First-principles data

| Crystal | Symmetry | Method | Result |
|---|---|---|---|
| Sr2NCl | R-3m | r2SCAN | linear pressure coefficient of Eg -43.1 meV/GPa; calculated derivative of the band gap with respect to ln V 2.28 eV; calculated change in the smallest direct energy gap per unit volumetric strain 2.28 eV; bulk modulus 53.0 GPa |
| orthorhombic BiLa3O4Br4 | Pmm2 | r2SCAN+rVV10 | linear pressure coefficient of Eg 9.7 meV/GPa; calculated derivative of the band gap with respect to ln V -0.40 eV; calculated change in the smallest direct energy gap per unit volumetric strain -0.22 eV; bulk modulus 41.0 GPa |
| orthorhombic RuOF2 | Immm | r2SCAN+rVV10 | linear pressure coefficient of Eg -20.9 meV/GPa; calculated derivative of the band gap with respect to ln V 1.02 eV; calculated change in the smallest direct energy gap per unit volumetric strain 0.91 eV; fractional change in magnetic moment per fractional change in volume 0.45; bulk modulus 49.0 GPa |
| tetragonal Zn2GeSiP4 | I-4 | r2SCAN | linear pressure coefficient of Eg -9.7 meV/GPa; calculated derivative of the band gap with respect to ln V 0.86 eV; calculated change in the smallest direct energy gap per unit volumetric strain 1.92 eV; bulk modulus 89.0 GPa |
| hexagonal CuSrAs | P63/mmc | r2SCAN | linear pressure coefficient of Eg -3.8 meV/GPa; calculated derivative of the band gap with respect to ln V 0.23 eV; calculated change in the smallest direct energy gap per unit volumetric strain -4.47 eV; bulk modulus 62.3 GPa |
| monoclinic IrK2Rb2O4 | C2/m | r2SCAN | linear pressure coefficient of Eg -16.1 meV/GPa; calculated derivative of the band gap with respect to ln V 0.43 eV; calculated change in the smallest direct energy gap per unit volumetric strain 0.39 eV; fractional change in magnetic moment per fractional change in volume 0.06; bulk modulus 26.4 GPa |
| Cs2Mg(H2P2O7)2·2H2O | P-1 | r2SCAN | linear pressure coefficient of Eg 155 meV/GPa; calculated derivative of the band gap with respect to ln V -3.58 eV; calculated change in the smallest direct energy gap per unit volumetric strain -3.25 eV; bulk modulus 23.1 GPa |
| Ba4Zn3F14 | P-62m | r2SCAN | linear pressure coefficient of Eg 35.2 meV/GPa; calculated derivative of the band gap with respect to ln V -2.47 eV; calculated change in the smallest direct energy gap per unit volumetric strain -2.55 eV; bulk modulus 70.4 GPa |
| monoclinic C9H18S2Te | P21 | r2SCAN+rVV10 | linear pressure coefficient of Eg -35.7 meV/GPa; calculated derivative of the band gap with respect to ln V 0.42 eV; calculated change in the smallest direct energy gap per unit volumetric strain 0.33 eV; bulk modulus 11.9 GPa |
| CaGaNbO5 | C2/c | r2SCAN | linear pressure coefficient of Eg 10.5 meV/GPa; calculated derivative of the band gap with respect to ln V -1.07 eV; bulk modulus 101 GPa |
| triclinic C12H10BiBr3N2 | P-1 | r2SCAN+rVV10 | linear pressure coefficient of Eg -150 meV/GPa; calculated derivative of the band gap with respect to ln V 1.83 eV; calculated change in the smallest direct energy gap per unit volumetric strain 1.43 eV; bulk modulus 12.2 GPa |
| rhombohedral MgSO3 (magnesium sulphite) | R-3 | r2SCAN | linear pressure coefficient of Eg -31.2 meV/GPa; calculated derivative of the band gap with respect to ln V 2.46 eV; calculated change in the smallest direct energy gap per unit volumetric strain 2.11 eV; bulk modulus 78.7 GPa |